Compound	Space group	Method	Result
Y4AlSeS2	P2/m	r²SCAN	dNN(Y–S) 2.80 angstrom; dNN(Y–Al) 2.87 angstrom; dNN(Y–Se) 2.91 angstrom
Ag(VO)2(PO4)2	P21/c	r2SCAN+U	dNN(P–O) 1.51 angstrom; dNN(V–O) 1.59 angstrom; dNN(Ag–O) 2.26 angstrom
intermetallic LaAg3	Pmmn	r²SCAN	minimum Ag–Ag interatomic distance 2.88 angstrom; dNN(La–Ag) 3.20 angstrom
intermetallic La4Ni5Cu2	P2/m	r²SCAN	minimum Ni–Ni interatomic distance 2.42 angstrom; dNN(Ni–Cu) 2.46 angstrom; dNN(La–Ni) 2.74 angstrom
Sr2InSe4	P-1	r2SCAN+rVV10	minimum Se–Se interatomic distance 2.40 angstrom; dNN(In–Se) 2.52 angstrom; dNN(Sr–Se) 3.04 angstrom
mercury gallium bromide HgGa2Br8	C2/m	r2SCAN+rVV10	dNN(Ga–Br) 2.29 angstrom; dNN(Hg–Br) 2.79 angstrom
calcium ruthenium germanide Ca3Ru2Ge7	Cmmm	r²SCAN	dNN(Ru–Ge) 2.40 angstrom; minimum Ge–Ge interatomic distance 2.59 angstrom; dNN(Ca–Ge) 2.97 angstrom
cesium potassium vanadium bromide Cs2KVBr6	Fm-3m	r2SCAN+U+rVV10	dNN(V–Br) 2.54 angstrom; dNN(K–Br) 3.05 angstrom; dNN(Cs–Br) 3.97 angstrom